Simulation summary

CaPdPb [P-62m] was studied in PBEsol + spin-orbit coupling, where its superconducting temperature at other mu star (0.10) equals 0.00 K and its superconducting temperature at other mu star (0.16) equals 0.00 K.
Bi-IV was studied in PBEsol + spin-orbit coupling, where its superconducting temperature at other mu star (0.10) equals 8.4 K and its superconducting temperature at other mu star (0.16) equals 6.8 K.
Within DFT-r2SCAN, BaSc2Sb2O [P4/mmm, no. 123] is found to have a superconducting temperature at other mu star (0.10) of 0.00 K and a superconducting temperature at other mu star (0.16) of 0.00 K.
Within DFT-r2SCAN, strontium palladium gold arsenide (Sr2PdAuAs2) [P-6m2, no. 187] is found to have a superconducting temperature at other mu star (0.10) of 0.00 K and a superconducting temperature at other mu star (0.16) of 0.00 K.
CsCl-type LiAg [Pm-3m, no. 221] was studied in DFT-r2SCAN, where its superconducting temperature at other mu star (0.10) equals 0.34 K and its superconducting temperature at other mu star (0.16) equals 0.00 K.
Within DFT-r2SCAN, Sc2AsTe [R-3m, no. 166] is found to have a superconducting temperature at other mu star (0.10) of 0.00 K and a superconducting temperature at other mu star (0.16) of 0.00 K.
Within DFT-r2SCAN, LuAgSn intermetallic [P-62m, no. 189] is found to have a superconducting temperature at other mu star (0.10) of 0.00 K and a superconducting temperature at other mu star (0.16) of 0.00 K.
Within DFT-r2SCAN, yttrium nickel boride (YNi4B) [P6/mmm, no. 191] is found to have a superconducting temperature at other mu star (0.10) of 0.00 K and a superconducting temperature at other mu star (0.16) of 0.00 K.
Within DFT-r2SCAN, titanium niobium carbide (TiNbC2) [P4/mmm, no. 123] is found to have a superconducting temperature at other mu star (0.10) of 7.4 K and a superconducting temperature at other mu star (0.16) of 2.9 K.
Within DFT-r2SCAN, LaCoNiAs2 [P4/nmm] is found to have a superconducting temperature at other mu star (0.10) of 1.1 K and a superconducting temperature at other mu star (0.16) of 0.26 K.
Within DFT-r2SCAN, Sc4ZnAl3 [R-3m] is found to have a superconducting temperature at other mu star (0.10) of 0.00 K and a superconducting temperature at other mu star (0.16) of 0.00 K.
hafnium boride (HfB12) [Fm-3m, no. 225] was studied in PBEsol + spin-orbit coupling, where its superconducting temperature at other mu star (0.10) equals 5.1 K and its superconducting temperature at other mu star (0.16) equals 2.6 K.